Computed values

According to rev-vdW-DF2, the band of the rock of AsH2 bonded to Si (one mode per cell) at the reacting site after the step AsH3(g) → AsH2* + H* (at neighbouring atoms of two dimers in one row (bare Si and bare Ge)) on clean Si(001)-(2×1) surface (cell covering 2.4 square nanometres) (remark: the product may have lower forms) has a band position (harmonic approximation) of 604 1/cm.
At the DFT (PBEsol) level, the band of the bend of OH bonded to Si (the higher in wavenumber of 2 such; one mode per cell) at the reacting site after the step Hf-O-H* + SiCl4 → Hf-O-SiCl3* + HCl (earlier: HfCl4 binds at O-H and loses Cl as HCl, then H2O replaces the grafted group's Cl with OH, releasing HCl (three times)) on α-cristobalite SiO2(101) slab bearing 4.9 single silanols (≡Si-OH) per square nanometer of surface (cell covering 1.6 square nanometres) (remark: such values missed their lab check in r2SCAN+rVV10; the product may have lower forms) shows a band position (harmonic approximation) of 1066 1/cm.